Calculated properties

Q: What does PET-OMat-S (machine-learned potential) give for hexagonal MoCo$_5$ in P$\bar{6}$2m, hexagonal?
A: The isotropic shear modulus μ (Hill approximation) is 102.7 GPa, the VRH Young's modulus is 259.8 GPa, the single-crystal elastic constant C11 is 335.4 GPa, the single-crystal elastic constant C12 is 138.3 GPa, the single-crystal elastic constant C13 is 87.01 GPa and the single-crystal elastic constant C33 is 365.5 GPa.

Q: What does PET-OMat-S (machine-learned potential) give for rhombohedral SrCa$_3$Zn$_6$Ga$_2$ in R3m, rhombohedral?
A: The isotropic shear modulus μ (Hill approximation) is 19.17 GPa, the VRH Young's modulus is 47.65 GPa, the single-crystal elastic constant C11 is 74.62 GPa, the single-crystal elastic constant C12 is 29.32 GPa, the single-crystal elastic constant C13 is 20.31 GPa and the single-crystal elastic constant C33 is 28.09 GPa.

Q: What does MACE-MPA-0 (machine-learned potential) give for monoclinic CsAgLi$_2$Sn$_2$S$_4$ in Cm, monoclinic?
A: The isotropic shear modulus μ (Hill approximation) is 4.78 GPa, the VRH Young's modulus is 11.88 GPa, the Voigt-Reuss-Hill Poisson ratio ν$_{VRH}$ is 0.242, the longitudinal wave velocity of the polycrystalline aggregate is 2.109 km/s, the polycrystalline transverse sound velocity is 1.230 km/s and the Debye temperature derived from elastic moduli is 127.1 K.

Q: What does PET-MAD-S 1.6 (machine-learned potential) give for Sr2RuRhSi2 in P-4m2?
A: The isotropic shear modulus μ (Hill approximation) is 43.11 GPa, the VRH Young's modulus is 101.2 GPa, the single-crystal elastic constant C11 is 149.1 GPa, the single-crystal elastic constant C12 is 40.13 GPa, the single-crystal elastic constant C13 is 23.39 GPa and the single-crystal elastic constant C33 is 54.62 GPa.

Q: What does PET-OMat-S+D3(BJ) (machine-learned potential) give for orthorhombic MgHg$_3$S$_3$Te in Pmn2$_1$, orthorhombic?
A: The isotropic shear modulus μ (Hill approximation) is 12.50 GPa, the VRH Young's modulus is 34.66 GPa, the Voigt-Reuss-Hill Poisson ratio ν$_{VRH}$ is 0.386, the longitudinal wave velocity of the polycrystalline aggregate is 3.217 km/s, the polycrystalline transverse sound velocity is 1.386 km/s and the Debye temperature derived from elastic moduli is 155.2 K.

Task: estimate the SevenNet-0 (machine-learned potential) result for rhombohedral AgNaSn$_2$F$_6$ in R3, rhombohedral.
Answer: isotropic shear modulus μ (Hill approximation) 4.36 GPa, VRH Young's modulus 12.16 GPa, single-crystal elastic constant C11 41.72 GPa, single-crystal elastic constant C12 31.18 GPa, single-crystal elastic constant C13 10.82 GPa and single-crystal elastic constant C33 16.55 GPa

Task: estimate the DFT-PBEsol result for monoclinic K$_2$Te$_5$ in C2/m, monoclinic.
Answer: isotropic shear modulus μ (Hill approximation) 8.46 GPa, VRH Young's modulus 22.27 GPa, Voigt-Reuss-Hill Poisson ratio ν$_{VRH}$ 0.317, longitudinal wave velocity of the polycrystalline aggregate 2.582 km/s, polycrystalline transverse sound velocity 1.337 km/s and Debye temperature derived from elastic moduli 135.0 K

Q: What does DFT-PBEsol give for orthorhombic Rb$_2$AuBr in Cmcm, orthorhombic?
A: The isotropic shear modulus μ (Hill approximation) is 7.12 GPa, the VRH Young's modulus is 18.16 GPa, the Voigt-Reuss-Hill Poisson ratio ν$_{VRH}$ is 0.275, the longitudinal wave velocity of the polycrystalline aggregate is 2.164 km/s and the polycrystalline transverse sound velocity is 1.205 km/s.

Task: estimate the DFT-PBEsol result for trigonal NaCaInF$_6$ in P3, trigonal.
Answer: isotropic shear modulus μ (Hill approximation) 43.43 GPa, VRH Young's modulus 112.2 GPa, single-crystal elastic constant C11 149.1 GPa, single-crystal elastic constant C12 56.93 GPa and single-crystal elastic constant C13 64.88 GPa

Task: estimate the EAM (force field) result for monoclinic TaW$_3$ in P2/m, monoclinic.
Answer: isotropic shear modulus μ (Hill approximation) 130.5 GPa, VRH Young's modulus 338.5 GPa, Voigt-Reuss-Hill Poisson ratio ν$_{VRH}$ 0.297, longitudinal wave velocity of the polycrystalline aggregate 4.920 km/s, polycrystalline transverse sound velocity 2.644 km/s and Debye temperature derived from elastic moduli 346.7 K

Task: estimate the PET-MAD-S 1.6 (machine-learned potential) result for tetragonal Y$_6$Mg$_2$AlIn$_3$ in I4mm, tetragonal.
Answer: isotropic shear modulus μ (Hill approximation) 24.57 GPa, VRH Young's modulus 63.90 GPa, single-crystal elastic constant C11 102.5 GPa, single-crystal elastic constant C12 11.79 GPa, single-crystal elastic constant C13 45.86 GPa and single-crystal elastic constant C33 67.96 GPa

Task: estimate the DFT-PBEsol result for rhombohedral InSiP in R3m, rhombohedral.
Answer: isotropic shear modulus μ (Hill approximation) 39.38 GPa, VRH Young's modulus 99.96 GPa, single-crystal elastic constant C11 126.2 GPa, single-crystal elastic constant C12 46.79 GPa and single-crystal elastic constant C13 36.68 GPa